DFT results

* monoclinic HfO2 (P21/c), La_Hf–W_Hf pair, charge 0, spin 1/2, about C1 symmetry, nucleus: O with 1 W at 1.94 Å and 2 Hf at 2.16 to 2.17 Å, 1.94 Å from the atom with the most spin: r²SCAN on HSE06 geometries ¹⁷O C_Q -2.66 MHz, site spin magnetisation (Voronoi-cell integration) 0.035 electrons